Formula & Case & Method & Remark & Shift of the vacuum level from the unmodified surface, relative to the potential deep in the slab [eV] \\
\hline
HF/α-Al$_{2}$O$_{3}$(0001) adsorption system (5.1 molecules nm⁻², initially clean surface) & 1.37 nm² supercell & RPBE//r2SCAN+rVV10 & a rebuilt layer, which a real surface needn't reach & 1.79 \\
initially unpassivated, dimerized silicon (100) in the buckled p(2×2) structure, after adsorbing 8.5 chlorine atoms per nm² & 1.18 nm² supercell & HSE06//r2SCAN+rVV10 & a rebuilt layer, which a real surface needn't reach; r2SCAN+rVV10 missed its lab check on level shifts & 0.71 \\
HF-adsorbed GaAs(110) (surface density 8.9 HF nm⁻², no preadsorbed species) & 1.35 nm² supercell & rev-vdW-DF2//r2SCAN+rVV10 & r2SCAN+rVV10 missed its lab check on level shifts & 1.05 \\
hydroxylated rutile SnO2(110), with 4.7 terminal OH and 4.7 bridging OH per nm², after adsorbing 3.1 HCl per nm² & 1.29 nm² supercell & rev-vdW-DF2//r2SCAN+rVV10 & sensitive to the slab's thickness & 0.43 \\
hydroxylated wurtzite ZnO(0001) with 5.6 bridging OH per nm², in which 1.8 OH per nm² have been swapped for F & 1.08 nm² supercell & r2SCAN+rVV10 & the polar slab has an unscreened field & 0.82 \\
initially clean amorphous HfO$_{2}$ after adsorption of 2.5 HCl/nm² & 1.20 nm² supercell & rev-vdW-DF2//r2SCAN+rVV10 & a rebuilt layer, which a real surface needn't reach; one patch of a glass that a learned potential made & -0.05 \\
m-ZrO$_{2}$($\bar{1}$11), initially bare, θ(HF) = 5.3 nm⁻² & 1.33 nm² supercell & r2SCAN+rVV10 & a rebuilt layer, which a real surface needn't reach & 0.04 \\
bare buckled-dimer Ge(100), p(2×2) cell, following HBr adsorption to 4.7 × 10¹⁴ molecules cm⁻² & 1.28 nm² supercell & r2SCAN+rVV10 & a rebuilt layer, which a real surface needn't reach; this method missed its lab check on level shifts & 0.87 \\
hydroxyl-terminated anatase-phase TiO$_{2}$(001) carrying 4.7 singly coordinated OH groups per nm², after 0.8 OH groups per nm² were each replaced by one Cl & 1.28 nm² supercell & RPBE//r2SCAN+rVV10 & a rebuilt layer, which a real surface needn't reach & 0.29 \\
α-quartz SiO2(0001) with 9.7 geminal silanols per nm², after adsorbing 5.6 HCl per nm² & 1.44 nm² cell & rev-vdW-DF2//r2SCAN+rVV10 & - & 0.44 \\
β-phase Si$_{3}$N$_{4}$(0001) with 6.0 nm⁻² NH$_{2}$ and 6.0 nm⁻² NH, with 4.0 nm⁻² NH$_{2}$ exchanged for Br & 1.50 nm² supercell & r2SCAN+rVV10 & - & 1.67 \\
amorphous InGaZnO$_{4}$ slab with 6.9 H adatoms per nm² on its originally bare surface & 1.16 nm² supercell & HSE06//r2SCAN+rVV10 & a rebuilt layer, which a real surface needn't reach; one patch of a glass that a learned potential made & -0.52 \\
hydroxylated MgO(111), with 13.1 bridging OH per nm², after replacing 13.1 OH per nm² by Cl & 0.92 nm² cell & RPBE//r2SCAN+rVV10 & a rebuilt layer, which a real surface needn't reach & 3.68 \\
4H-SiC(0001), with one H on each top Si atom, after adsorbing 2.0 HF per nm² & 0.98 nm² supercell & RPBE//r2SCAN+rVV10 & a rebuilt layer, which a real surface needn't reach; on the hexagonally stacked one of this polytype's two terraces; r2SCAN+rVV10 missed its lab check on level shifts & 0.22 \\
Si$_{0.5}$Ge$_{0.5}$(100)-(2×1) with one H per dimer atom, after substituting I for 3.3 H per nm² & 1.23 nm² supercell & rev-vdW-DF2//r2SCAN+rVV10 & one random arrangement of the alloy; r2SCAN+rVV10 missed its lab check on level shifts & 0.73 \\